First-principles data

Formula & Space group & System & Method & Remark & Result \\
\hline
NiSi(010) (clean surface, Pnma indexing, b = shortest axis) & - & F atom (bonded to W, and to Ni of the surface) of intact adsorbed WF6, at a coverage of 0.89/nm² & PBEsol ΔSCF on r2SCAN+rVV10 geometries & not checked against measurements; the thin slab distorts; the surface is metastable, as it has a lower form; partly dissociated, with a bond stretched by over 18%; at best metastable, as a reacted form is lower & chemical shift of the fluorine 1s binding energy relative to fluorine bonded to tungsten in WF$_{6}$ vapour, corrected by adding the work function of the adsorbate-free surface -3.87 eV \\
4H-silicon carbide & P6$_{3}$mc, no. 186 & $\mathrm{F_{i}}$, 4H polytype, charge -1, atom: F with 3 Si at 1.87 Å and 6 C at 2.26 to 2.29 Å, part of the defect & HSE06 ΔSCF on r2SCAN geometries & such values missed their lab check, which had only other elements & F 1s XPS chemical shift vs. F on the C site (q = +1) -2.78 eV \\
dried amorphous SiO$_{2}$ substrate with exposed, strained silicon sites and 1.4 × 10¹⁴ free OH groups per cm² & - & F atom (in BF2; bonded to B; one of 2 alike) of reacted BF3 (split into BF2 (on O) and F (on Si)), at a coverage of 0.69/nm² & HSE06 ΔSCF on r2SCAN+rVV10 geometries & not checked against measurements; one small patch, and a learned potential made the glass; the surface is metastable, as it has a lower form; other products may be lower & chemical shift ΔE$_{b}$ of the fluorine 1s binding energy relative to fluorine bonded to boron in BF$_{3}$ vapour -1.41 eV \\
Ru(0001), with a quarter layer of O in hcp hollows (2×2) & - & F atom (bonded to C; one of 6 alike) of intact adsorbed hexafluoroacetylacetone (enol), coverage 0.99 per nm² & r2SCAN ΔSCF on r2SCAN+rVV10 geometries & not checked against measurements & core-level F 1s binding-energy shift (relative to F bonded to C in gaseous Hhfac, 1.34 Å from its heavy neighbour, after adding the adsorbate-free surface's work function) -1.99 eV; initial-state part of the F 1s shift (relative to F bonded to C in gaseous Hhfac, 1.34 Å from its heavy neighbour, after adding the adsorbate-free surface's work function) -0.11 eV; final-state (screening) part of the F 1s shift (relative to F bonded to C in gaseous Hhfac, 1.34 Å from its heavy neighbour, after adding the adsorbate-free surface's work function) -1.88 eV \\